- SiC (space group F-43m), (110) antiphase boundary, with in-plane displacement from the ideal configuration, n-type, carrier density 2×10²⁰ cm⁻³: PBEsol on r2SCAN geometries (remark: not checked against measurements) fault energy 2012 mJ/m²
- loss of one Cl atom from adsorbed Al(C2H5)Cl to the surface, forming Al(C2H5)* and Cl*, on Al-terminated CuAl2(001) (θ phase): harmonic transition-state theory on RPBE//rev-vdW-DF2 log10 of the forward rate constant in s⁻¹ (200 °C) 9.5, log10 of the forward rate constant in s⁻¹ (300 °C) 10.1, log10 of the forward rate constant in s⁻¹ (400 °C) 10.6, log10 of the backward rate constant in s⁻¹ (300 °C, per site at unit coverages) 10.8